Crystal, Symmetry, System, Functional, Remark, "Near-Fermi-level density of states (DOS, window half-width ≈ 0.4 eV) [states/eV per atom]"
B2 SrCd, -, -, SCAN, -, 0.687
LaPd2Ge2, "I4/mmm, tetragonal", "point defect Zr_La, 1 in 5", rVV10, -, 0.553
C15 CaRh2, -, "neutral point defect V_Rh, 24-atom cell", GGA-PBEsol, -, 0.956
body-centered cubic molybdenum, -, "neutral point defect V_Mo, 32-atom cell", GGA-PBEsol, doubtful, 0.629
Mg4Ag5Cd, "P4/mmm, tetragonal", "point defect In_Mg (site 1 of 2), 25% In", GGA-PBEsol, -, 0.260
Al3N2P, P3m1, -, WC, -, 0.053
Li2AuCd, Fm-3m, "In substituting for Cd, 1 in 8", r²SCAN, -, 0.279
face-centered cubic aluminum, -, "neutral point defect C_i, 27-atom cell", GGA-PBE, -, 0.398